First-principles data

ωB97X-D3(BJ) gives the vapor-phase ligand metathesis of BBr3 with Zn(C2H5)2 giving BBr2CH2CH3 and Zn(C2H5)Br a bond length r(B–Br) (reactant 1, reacting bond) of 1.89 Å, a first-reactant Mayer bond order for the B–Br bond that undergoes reaction of 1.38, a B partial charge in the first reactant (Hirshfeld scheme) of 0.09 e, a second reactant's reacting Zn–C bond length of 1.96 Å, a Mayer's bond order for the reacting zinc-carbon bond in the second-listed reactant of 0.97 and a Hirshfeld charge on Zn in the second reactant of 0.48 e.
ωB97X-D3(BJ) predicts that the gas-phase silylation BBr3 + Si2H6 → BBr2SiH3 + SiH3Br has a bond length r(B–Br) (reactant 1, reacting bond) of 1.89 Å, a first-reactant Mayer bond order for the B–Br bond that undergoes reaction of 1.38, a B partial charge in the first reactant (Hirshfeld scheme) of 0.09 e, a reactive silicon–silicon bond length in the second reactant of 2.33 Å, a MBO of the reacting Si–Si bond in reactant 2 of 0.95 and a Hirshfeld partial charge on Si at the reaction site of the second reactant of 0.2 e.